Simulation summary

ordered GaP₀.₅As₀.₅ [P2₁/m] was studied in r2SCAN, where its transverse wave speed c_T in a polycrystalline solid equals 3.323 km/s and its Debye temperature Θ_D from the average sound velocity equals 392.3 K. Within GFN1-xTB (tight binding), rhombohedral bismuth selenide [R3̄m] (-4.5% uniaxial strain along [0001], other dimensions held) is found to have a min. optical phonon freq. at Γ (imag. as negative) of 50.28 1/cm. Cu₃AsS₄ [P4̄3m] (+2.4% biaxial strain in the (001) plane, other dimensions held) was studied in r2SCAN, where its min. optical phonon freq. at Γ (imag. as negative) equals 80.50 1/cm. Within HSE06, NiB4 [R-3m] (+1% biaxial strain in the (0001) plane) is found to have an electronic density of states near the Fermi level (within about 0.2 eV) of 0.108 states/eV per atom, a strain energy of 1.831 meV/atom and an average in-plane normal stress (+ tensile, − compressive) of 4.202 GPa. Within rVV10, silver gallium telluride [P3m1] is found to have a theoretical electronic band gap of 0.00 eV. Experimentally, AgGaTe2 (chalcopyrite, I-42d) has a band gap of 1.32 eV (298 K, direct). ordered NaIn₀.₅Ga₀.₅Te₂ [I4̄] was studied in HISS, where its theoretical electronic band gap equals 2.51 eV. Within r2SCAN, ordered RbLiCdSe₁.₅S₀.₅ [C2] is found to have a unit cell dimension a of 6.090 Å, a unit cell dimension b of 14.28 Å, a c-axis lattice parameter of 6.091 Å, a D_calc of 4.256 g/cm³, an average nearest-neighbour interatomic distance of 2.797 Å and an angle between the a and c axes of the conventional cell of 90.20 °. Within HSE06, Pd₂Cu [I4/mmm] (on the lattice of Au2Cu) is found to have a theoretical electronic band gap of 0.00 eV. Ti2Ge5C7 [R3m] (on the lattice of Ti2Si5C7) was studied in HSE06, where its theoretical smallest valence-to-conduction band gap at the same k-point equals 2.243 eV. ZrNbGa₄ [F4̄3m] was studied in SCAN+rVV10, where its average volume per atom equals 15.9 Å³/atom. Within PBEsol, SrCa₂Sb₂ [P3̄m1] is found to have an ε(0) of 14.3. Sr₃YAl₈ [P3m1] (on the lattice of Ca3YAl8) was studied in r2SCAN, where its resistivity ρ at 300 K equals 26.3 μΩ-cm. Ag₂HgSiS₂Se₂ [C2] was studied in r2SCAN, where its theoretical electronic band gap equals 0.64 eV. Within r2SCAN, magnesium indium selenide [I4̄2m] (+1.6% biaxial strain in the (110) plane) is found to have an average volume per atom of 29.5 Å³/atom. Within r2SCAN, SrCa₂LaNi [P4/mmm] (-2.25% biaxial strain in the (100) plane, other dimensions held) is found to have a min. optical phonon freq. at Γ (imag. as negative) of 50.21 1/cm. ScGaSb₂S₆ [Pm] was studied in LDA, where its hole conductivity effective mass (directional harmonic mean) equals 0.497 m_e. SrAl₅ [F4̄3m] was studied in PET-OMAD-S (machine-learned potential), where its average volume per atom equals 20.3 Å³/atom. ReIr₅ [Cmmm] (-1.5% biaxial strain in the (001) plane) was studied in r2SCAN, where its unit cell dimension a equals 3.792 Å, its unit cell dimension b equals 11.34 Å, its c-axis lattice parameter equals 3.906 Å, its D_calc equals 22.68 g/cm³, its average nearest-neighbour interatomic distance equals 2.648 Å and its shortest Ir nearest-neighbour distance equals 2.629 Å. Within SevenNet-0 (machine-learned potential), Ru₂PtPd [P4/mmm] is found to have a heat of formation of 0.15 eV atom⁻¹. CaMg₂Sb₂ [P3̄m1] was studied in PBEsol, where its theoretical electronic band gap equals 0.69 eV. Within PBEsol+U, RuAsSe [P21/c] (on the lattice of FeAsSe) is found to have a theoretical smallest valence-to-conduction band gap at the same k-point of 1.090 eV. Within r2SCAN, TaRh [P4/mmm] is found to have an incompressibility of 256 GPa. Mg₄PdIn [I422] was studied in r2SCAN, where its min. optical phonon freq. at Γ (imag. as negative) equals 91.72 1/cm. Within DD-RSH-CAM, MgCd₅S₄TeSe [Cm] is found to have a theoretical electronic band gap of 2.02 eV. ZrSe₅ [Cmcm] (-0.8% uniaxial strain along [001]) was studied in r2SCAN+D3(BJ), where its average volume per atom equals 26.1 Å³/atom. Cs₂AgGaCl₆ [Fm3̄m] was studied in PBEsol, where its heat of formation equals -1.44 eV atom⁻¹. Within PBEsol, MnNi₂CuN [P4/mmm] (remark: not the ground state) is found to have a magnetic moment of 0.66 μB/atom. AgIF₆ [Fm3̄m] was studied in LDA, where its heat of formation equals -1.42 eV atom⁻¹. Within PBEsol, PtPd₄Bi [C2/m] is found to have an average volume per atom of 16.1 Å³/atom. Within PBEsol, PtCo₂Pd [P4mm] (on the lattice of FeCo2Pd) is found to have a magnetic moment of 0.98 μB/atom. Sc4O4IBr3 [Cm] was studied in HSE06+D3(BJ), where its m_e* equals 1.88 m_e. Within LDA (VWN), ordered Tl₂S₀.₅Se₀.₅ [C2/m] is found to have an electronic density of states near the Fermi level (within about 0.2 eV) of 0.059 states/eV per atom.